At the HSE level, a (100)-oriented NaCuF3 surface in Pnma (11.1 Å thick film) shows a specific surface energy of 0.28 J m-2.

According to GGA-PBEsol, a (100)-oriented YZnGa3 surface in I4mm (6.2 Å thick film) has a specific surface energy of 0.99 J m-2.

At the HSE level, a (100)-oriented ZrCd surface in P4/nmm (9.2 Å thick film) (remark: doubtful: it includes the strain energy of another functional's geometry) shows a specific surface energy of 1.48 J m-2.

According to r²SCAN, a (010)-oriented Ag2SnSe3 surface in Fdd2 (6.4 Å thick film) (remark: doubtful: it includes the strain energy of another functional's geometry) has a specific surface energy of 0.34 J m-2.